Computed values

Compound & Symmetry & Case & Functional & Result \\
\hline
tetragonal Br2HK & I4/mcm & - & SCAN & E_f -1.23 eV atom⁻¹ \\
trigonal MoNbSe3Te & P-3m1 & As_{Se} (site 3 of 3), 1 in 18 & rVV10 & substitution energy 1.25 eV \\